With optB88-vdW, we obtain for Cl substituting for S (site 2 of 4) in TaNbW2S8 in P-6m2 (1 in 24) a density of states within about 0.4 eV of the Fermi level of 0.434 states/eV per atom.

With DFT (PBEsol), we obtain for TaNbPd10Ag4 in Cmmm a density of states within about 0.4 eV of the Fermi level of 0.462 states/eV per atom, a shear modulus (Hill average) of 70.00 GPa, a Young's modulus (Hill average) of 186.1 GPa, a highest zone-centre vibration of the computed cell of 227.4 cm⁻¹, an energy of mixing from NbPd5Ag2 and TaPd5Ag2 in the I4/mmm structure of -0.078 meV/atom and a Poisson's ratio (Hill average) of 0.329.

With DFT (PBEsol), we obtain for substitutional arsenic on the germanium site (9-fold site) in Sc$_3$Ni$_4$Ge$_4$ in #71 (1-in-12 replacement) a density of states within about 0.4 eV of the Fermi level of 0.535 states/eV per atom.

With r2SCAN meta-GGA, we obtain for a neutral vacancy on the silver sublattice (site 4 of 5) in PtAg$_{15}$ in #187 (32 atoms/cell) a density of states within about 0.4 eV of the Fermi level of 0.281 states/eV per atom.

Calculations on a neutral vacancy on the silver sublattice (site 3 of 3) in Ag$_5$Al in #65 (36 atoms/cell) with BEEF-vdW yield a density of states within about 0.4 eV of the Fermi level of 0.305 states/eV per atom.

Calculations on Co$_8$NiAg in #156 with HSE06 hybrid DFT yield a density of states within about 0.4 eV of the Fermi level of 0.224 states/eV per atom, a spin polarisation near the Fermi level of -4.88 % and a largest spin moment on one atom of 2.262 μB.

With DFT (PBEsol), we obtain for substitutional chromium on the hafnium site (site 1 of 2) in CaHf$_4$S$_8$ in #166 (1-in-8 replacement) a density of states within about 0.4 eV of the Fermi level of 0.326 states/eV per atom, a spin polarisation near the Fermi level of -0.20 %, a net spin moment of the cell of 2.227 μB and a largest spin moment on one atom of 2.390 μB.

Calculations on substitutional zirconium on the calcium site in CaMgNiGe$_2$ in #119 (1-in-5 replacement) with rVV10 yield a density of states within about 0.4 eV of the Fermi level of 0.356 states/eV per atom.

Calculations on Cu$_3$AsS$_4$ in #215 with BEEF-vdW yield a density of states within about 0.4 eV of the Fermi level of 0.403 states/eV per atom.

Calculations on a neutral Y-on-Sc antisite in YSc4 in C2/m (30-atom cell) with r2SCAN+D3(BJ) yield a density of states within about 0.4 eV of the Fermi level of 1.700 states/eV per atom.

With BEEF-vdW, we obtain for a neutral vacancy on the tantalum sublattice (site 1 of 3) in HfTa$_5$C$_5$ in #12 (33 atoms/cell) a density of states within about 0.4 eV of the Fermi level of 0.298 states/eV per atom.

With r2SCAN meta-GGA, we obtain for a neutral Ni vacancy in Fe3Co4Pt2Ni in P4mm (40-atom cell) a density of states within about 0.4 eV of the Fermi level of 0.489 states/eV per atom, a spin polarisation near the Fermi level of -49.09 %, a net spin moment of the cell of 71.52 μB and a largest spin moment on one atom of 3.164 μB.